Calculations on the (100) surface of B19 TiAu (film thickness 13.8 Å) with HSE06 yield a workfunction of 4.27 eV.